Calculated properties

r2SCAN predicts that Pd5Pt4In4 [I4/m] has a ΔHf of -0.48 eV/atom.
r2SCAN gives LaPd2SnSb [P4/nmm] a ΔHf of -0.87 eV/atom.
r²SCAN+rVV10 predicts that Pd2Te3 [R-3m] has a Drude plasma energy ħΩ_p of 6.47 eV, a r.m.s. Fermi speed of 8.49 ×10⁵ m/s, an electrical resistivity times electron MFP of 10.3 ×10⁻¹⁶ Ω m², a lowest free-carrier plasma energy of 6.15 eV, a plasma frequency along the direction where it is highest of 6.63 eV and a ρ0λ along the best axis of 9.97 ×10⁻¹⁶ Ω m².
r²SCAN+rVV10 predicts that CaMg₂I₆ [No. 12] has a mean atomic volume of 36.4 Å3/atom.
GW (G₀W₀@r²SCAN) gives LiSr₃Be₃(BO₃)₃F₄ [No. 160] a calculated smallest valence-to-conduction band separation at the same k-point of 8.43 eV, a quasiparticle renormalization factor Z at the VBM of 0.81, a quasiparticle renormalization factor Z at the CBM of 0.88, a calculated band gap including spin-orbit coupling of 8.42 eV and a calculated minimum direct band gap with spin-orbit coupling of 8.43 eV.
r2SCAN predicts that HfZr₅ [No. 189] has an interstitial electron count per f.u. of 0.08.
r²SCAN+rVV10 gives KLi₂NpI₆ [No. 146] a calculated energy band gap of 1.89 eV.
r2SCAN gives ScNi₂Pd [No. 123] a Fermi-level DOS projected onto Sc 3d orbitals (per eV per Sc atom) of 0.26, a Fermi-level DOS projected onto Ni 3d orbitals (per eV per Ni atom) of 1.08 and a Fermi-level DOS projected onto Pd 4d orbitals (per eV per Pd atom) of 0.34.